Simulation summary

formula	symmetry	case	functional	remark	smallest-magnitude principal component of A(⁸⁹Y) [MHz]	intermediate-magnitude principal component of A(⁸⁹Y) [MHz]	largest-magnitude principal component of A(⁸⁹Y) [MHz]
ordered Hf₀.₅Zr₀.₅O₂	Pc, monoclinic	(Al_Zr–Y_Zr) defect complex, polar orthorhombic phase, Hf and Zr in alternate (001) planes, charge -1, spin 1/2, about C1 symmetry, nucleus: Y with 8 O at 2.14 to 3.04 Å, part of the defect, 2.58 Å from the atom with the most spin	HSE06 hybrid DFT	this charge is never the stable one; the isotropic part lacks core polarization	1.17	1.21	-1.49
rutile SnO₂	P4₂/mnm, tetragonal	Y_Sn, charge 0, spin 1/2, about Cs symmetry, nucleus: Y with 6 O at 2.13 to 2.38 Å, part of the defect, 2.38 Å from the atom with the most spin	HSE06 hybrid DFT	the isotropic part lacks core polarization	3.98	4.27	4.72